Calculated properties

HfTiCu intermetallic in I4mm, (1 1 0) surface plane, 8.6 Å film by HSE06 -> computed band-gap energy 0.00 eV
Pd2Cu7 intermetallic in P-31m by MACE-MPA-0 (machine-learned potential) (remark: without LO-TO splitting) -> ω_max(Γ) 225 1/cm
Cu4Ga3FeS8 (copper gallium iron sulfide) in C2 by MACE-MPA-0 (machine-learned potential) -> formation energy from the elements -0.52 eV per atom
Hf2TiN (hafnium titanium nitride) in Immm, (0 1 0) surface plane, 4.1 Å film by r2SCAN -> mean NN distance 2.204 Å, film thickness (nucleus to nucleus) 2.570 Å, smallest interatomic separation 2.173 Å
HfSn2SiO8 in Immm by PBEsol -> reciprocal of the direction-averaged inverse hole effective mass 1.609 m_e, G_VRH 94.17 GPa, Young's modulus (Voigt–Reuss–Hill average) 245.7 GPa, maximum zone-centre vibrational frequency of the computational cell 830.3 1/cm, ΔH_mix relative to Sn3SiO8 (Immm) and Hf3SiO8 (Immm) 13.46 meV atom⁻¹, ν_VRH 0.305
Sn5Ge11 in Cm by HSE06 -> N(E) within ~0.4 eV of EF 0.043 states/eV per atom
FeNi5 intermetallic in Pmmm by PBEsol -> formation energy from the elements -0.03 eV per atom
V4Co3Os intermetallic in Im-3m by PBEsol -> net magnetic moment μ 0.77 Bohr magnetons per atom
MoNiCu intermetallic in P-6m2, (11-20) surface plane, 8.2 Å film by PBEsol -> N(E) within ~0.2 eV of EF 1.109 states/eV per atom
Ta2AlC MAX phase in P63/mmc by r2SCAN -> unit-cell parameter a 3.075 Å, c 13.93 Å [experiment: a = 3.07, c = 13.8 Å (MAX phase)]
Ga2AlAs3 in P31m, (10-10) surface, 6.0 Å film by PET-MAD-S 1.6 (machine-learned potential) -> surface formation energy 0.73 J/m2
CrPd14Ga intermetallic in P4/mmm, neutral Pd vacancy (V_Pd) (site 1 of 5), 32-atom cell by PBEsol -> N(E) within ~0.4 eV of EF 1.220 states/eV per atom, spin polarisation in the vicinity of the Fermi level 15.89 %, largest single-site spin moment (m_max) 2.724 Bohr magnetons
InAl3P2As2 in P3m1, Te incorporated on the P sublattice (Te_P) (next to 1 Al and 3 In), 1 in 18 by HSE06 (remark: doubtful: it includes the strain energy of another functional's geometry) -> ΔE_sub 1.68 eV
PtPd6Au intermetallic in P4/mmm, neutral Pd vacancy (V_Pd) (next to 4 Au and 8 Pd), 32-atom cell, from the pure elements by r2SCAN -> E_f 0.98 eV
Sr3In4Ga2 in C2/m by MACE-MPA-0 (machine-learned potential) (remark: without LO-TO splitting) -> ω_max(Γ) 156 1/cm
CsRb2IrO4 in I-4m2, N substituting for O, 1 in 16 by evGW0@r2SCAN -> computed width of the largest electronic gap close to EF 2.588 eV, computed energy separation between the highest filled and lowest empty states 2.588 eV
In2Al5GaSb2As6 in Fmm2 by PBEsol -> electron effective mass 0.07 m_e
LaFe2Si, (11-20) film, about 8 Å thick (on the ordered crystal's own axes), with Mn for the outermost Fe by r2SCAN (remark: doubtful) -> vacuum work function 3.77 eV
NaY2AgSe4 in P2/m, Cd substituting for Ag, 1 in 4 by r2SCAN -> ΔE_sub 0.33 eV
PtNi3 intermetallic in R-3m, (10-10) surface plane, 4.5 Å film by PET-OMat-S (machine-learned potential) -> surface formation energy 2.04 J/m2
YZrN2 (yttrium zirconium nitride) in P4/mmm by LDA -> N(E) within ~0.4 eV of EF 0.241 states/eV per atom
In4P2AsSb in P-4m2, neutral P-on-Sb antisite (P_Sb), 32-atom cell, from the pure elements by vdW-DF-cx (remark: doubtful: it includes the strain energy of another functional's geometry) -> E_f -0.45 eV
Mg3Y in Pm-3m, neutral Y vacancy, 32-atom cell by HSE06 (remark: doubtful) -> N(E) within ~0.4 eV of EF 0.641 states/eV per atom
Ba2CdB2O6 in C2/m, (1 0 0) surface plane, 8.5 Å film by mBEEF -> EA 1.37 eV
Ca6AgGa5 intermetallic in Cmmm, (0 1 0) surface plane, 23.0 Å film by HSEsol -> vacuum work function 3.35 eV
BaAg2HfSe4 (barium silver hafnium selenide) in I222, (0 0 1) surface plane, 12.7 Å film by PBEsol -> EA 3.86 eV
La6CuSe5 (lanthanum copper selenide) in C2/m, (0 1 0) surface plane, 19.1 Å film by r2SCAN+D4 -> surface formation energy 0.98 J/m2
YScGa intermetallic, film with its surfaces parallel to the (100) planes, about 8 Å thick (on the ordered crystal's own axes), with Al for the outermost Ga by SG4 -> N(E) within ~0.2 eV of EF 1.490 states/eV per atom
BZrN2Cl in I-4m2, (100) surface, 3.9 Å film by r2SCAN -> mean NN distance 1.646 Å, smallest interatomic separation 1.307 Å
Hf3S2SeTe3 in Cm by r2SCAN+D3(BJ) -> unit-cell parameter a 14.93 Å, unit-cell edge length b 3.811 Å, c 9.151 Å
Au3In4Bi3 in P3m1, (11-20) surface, 4.4 Å film by r2SCAN -> N(E) within ~0.2 eV of EF 0.119 states/eV per atom
GaAlSeS in P3m1, nanosheet, 1 layer by HSE06+D3 -> computed band-gap energy 2.88 eV